Computed values

Pd2Si3 (space group P6_3/mmc), -1.2% uniaxial strain along [0001] by r2SCAN meta-GGA → mean strain normal to the load axis 0.365 %
ordered Ga0.5Al0.5P (space group P3m1), +2% uniaxial strain along [11-20] by r2SCAN meta-GGA → mean strain normal to the load axis -0.455 %
BiIn4 (space group P-3m1), -1.6% uniaxial strain along [1-100] by r2SCAN meta-GGA → mean strain normal to the load axis 0.708 %
wurtzite zinc selenide (space group P6_3mc), -0.5% uniaxial strain along [11-20] by r2SCAN meta-GGA → mean strain normal to the load axis 0.143 %
chalcopyrite CuAlSe2 (space group I-42d), +0.75% uniaxial strain along [110] by HSE06 hybrid DFT → mean strain normal to the load axis -0.219 %
Hf2Se4TaTe2 (space group P3m1), +0.5% uniaxial strain along [1-100] by r2SCAN+D3(BJ) → mean strain normal to the load axis -0.102 %
Ga3AlP2Sb2 (space group R3m), -2.4% uniaxial strain along [11-20] by r2SCAN meta-GGA → mean strain normal to the load axis 0.582 %
Hf2Ge (space group I4/mcm), +0.5% uniaxial strain along [110] by r2SCAN meta-GGA → mean strain normal to the load axis -0.115 %
ZrAgAl (space group P-6m2), -0.75% uniaxial strain along [0001] by r2SCAN meta-GGA → mean strain normal to the load axis 0.234 %
MgCd3S4 (space group P3m1), -1.5% uniaxial strain along [0001] by r2SCAN meta-GGA → mean strain normal to the load axis 0.491 %
K2BaSnI6 (space group R3), -0.8% uniaxial strain along [11-20] by HSE06 hybrid DFT → mean strain normal to the load axis 0.320 %
CdInPS (space group R3m), +1.2% uniaxial strain along [0001] by r2SCAN meta-GGA → mean strain normal to the load axis -0.311 %
ordered In0.5Al0.5Sb0.25As0.75 (space group P-4m2), +0.75% uniaxial strain along [001] by HSE06 hybrid DFT → mean strain normal to the load axis -0.243 %
InY2Zn (space group P4/mmm), +1.2% uniaxial strain along [001] by r2SCAN meta-GGA → mean strain normal to the load axis -0.449 %
AuGeLu (space group P6_3mc), -2% uniaxial strain along [1-100] by DFT (PBEsol) → mean strain normal to the load axis 0.761 %
corundum-type gallium oxide, +3% uniaxial strain along [1-100] by r2SCAN meta-GGA → mean strain normal to the load axis -0.890 %
moncheite (platinum ditelluride), -1% uniaxial strain along [11-20] by r2SCAN meta-GGA → mean strain normal to the load axis 0.516 %
ferroelectric lithium tantalate (space group R3c), +3% uniaxial strain along [0001] by r2SCAN meta-GGA → mean strain normal to the load axis -0.816 %
Ruddlesden-Popper Ba2SnO4 (space group I4/mmm), +1% uniaxial strain along [001] by HSE06 hybrid DFT → mean strain normal to the load axis -0.281 %
anatase hafnium oxide (space group I4_1/amd), -2% uniaxial strain along [001] by r2SCAN meta-GGA → mean strain normal to the load axis 0.590 %
MgNOSc (space group P4/mmm), +2.4% uniaxial strain along [001] by r2SCAN meta-GGA → mean strain normal to the load axis -0.521 %
Hf4PdPt (space group P4/mmm), +1.2% uniaxial strain along [001] by r2SCAN meta-GGA → mean strain normal to the load axis -0.422 %
bismuth oxytelluride (space group I4/mmm), +3% uniaxial strain along [001] by r2SCAN meta-GGA → mean strain normal to the load axis -0.601 %
WC-type NbN (space group P-6m2), -1% uniaxial strain along [11-20] by r2SCAN meta-GGA → mean strain normal to the load axis 0.221 %
hexagonal-diamond Ge (space group P63/mmc), +1% uniaxial strain along [1-100] by r2SCAN meta-GGA → mean strain normal to the load axis -0.164 %
ordered Ga0.75Al0.25P0.5As0.5 (space group P3m1), +1.6% uniaxial strain along [1-100] by r2SCAN meta-GGA → mean strain normal to the load axis -0.336 %
3R-tungsten disulfide (space group R3m), -1.2% uniaxial strain along [1-100] by rev-vdW-DF2 → mean strain normal to the load axis 0.274 %
hexagonal tricobalt nitride, +0.75% uniaxial strain along [0001] by r2SCAN meta-GGA → mean strain normal to the load axis -0.267 %
Al2InN3 (space group P-3m1), +1% uniaxial strain along [1-100] by r2SCAN meta-GGA → mean strain normal to the load axis -0.216 %
ordered MgS0.5Se0.5 (space group P-4m2), +2.4% uniaxial strain along [001] by r2SCAN meta-GGA → mean strain normal to the load axis -0.955 %
ordered Ga0.875Al0.125S (space group P3m1), +1% uniaxial strain along [11-20] by r2SCAN+D3(BJ) → mean strain normal to the load axis -0.228 %
Al4SiC4 (space group P63mc), +3% uniaxial strain along [1-100] by HSE06 hybrid DFT → mean strain normal to the load axis -0.576 %